First-principles data

| Formula | System | Theory | Remark | Segregation energy relative to the same defect in bulk NiAl (negative = favourable) [eV] |
|---|---|---|---|---|
| diffusion of the interstitial F along the Σ9 (221)[1-10] symmetric tilt grain boundary in CsCl-type NiAl | - | RPBE | not checked against measurements | -2.12 |
| diffusion of the Al self-interstitial along the coincidence interface of NiAl(110) with N-terminated wurtzite AlN(000-1) | matched at 8:11 surface cells, rotated by 12.4°, AlN strained by 3.7% and -2.7% | DFT (PBEsol) | the same calculation in r2SCAN missed its lab check; an idealized interface; the defect's lowest form includes an antisite, and might come apart | -5.19 |